Calculated properties

| Compound | Space group | Case | measured | Method | Remark | Result |
|---|---|---|---|---|---|---|
| CaFeO2 | P4/mmm | on the lattice of CaCuO2 | - | MACE-MPA-0 (machine-learned potential) | - | lowest optical phonon at the zone centre (negative if imaginary) -42.04 cm⁻¹ |
| VFeO3 | R3 | - | - | r2SCAN | doubtful | volume 10.0 Å³/atom |
| Y6C2NO3 | C2/m | at 4 GPa | - | PBEsol | - | volume 14.2 Å³/atom |
| Cd3SnSeTe3 | R3m | - | - | r2SCAN | - | mean electron effective mass 0.24 m_e |
| Ag2ZnZrTe4 | I-4 | - | - | N12 | - | mean electron effective mass 0.50 m_e |
| t-hafnium oxide | - | - | HfO2 (phase not stated): density = 10.108 g/cm³ (X-ray diffraction) | r2SCAN | - | lattice constant a 3.561 Å; lattice constant c 5.173 Å; density 10.65 g/cm³; mean distance to the nearest neighbour 2.051 Å; shortest distance from O to its first shell of neighbours 2.051 Å; longest distance from O to its first shell of neighbours 2.051 Å |
| KAg2Cu3P2 | R-3m | - | - | r2SCAN+rVV10 | - | calculated band gap 0.00 eV |
| Mo3S2Se3Te | Cm | - | - | optB88-vdW | doubtful: it includes the strain energy of another functional's geometry | formation energy -0.71 eV/atom |
| NaS (sodium disulfide) | R3m | - | - | evGW0@r2SCAN | - | calculated band gap 3.60 eV |
| CoB (cobalt monoboride) | P6_3/mmc | - | - | HSE06 | - | density of states within about 0.2 eV of the Fermi level 0.107 states/eV per atom |
| Ba3MoO6 | C2/m | +2% biaxial strain in the (010) plane, other dimensions held | - | HSE06 | - | calculated smallest direct gap 3.613 eV |
| zinc silicate-III | - | -0.5% biaxial strain in the (010) plane | - | PET-OMat-S (machine-learned potential) | - | energy relative to the unstrained cell 0.289 meV/atom; mean in-plane stress, positive in tension -0.689 GPa |
| Ge2NiF6 | P-3 | - | - | HSE06 | - | hole mass (harmonic mean over directions) 3.792 m_e; largest spin moment on one atom 1.813 μB |
| CoGaAl2 | Cmcm | - | - | LDA | - | density of states within about 0.2 eV of the Fermi level 0.359 states/eV per atom |
| ordered MoOBr3.5Cl0.5 | P1 | - | - | r2SCAN+D3(BJ) | - | highest zone-centre vibration of the computed cell 971.6 cm⁻¹; energy of mixing from MoOCl4 and MoOBr4 in the I4 structure 1.054 meV/atom |
| SrAl2Ge2O8 | P-3 | - | - | r2SCAN | without LO-TO splitting | highest zone-center phonon frequency 1080 cm-1 |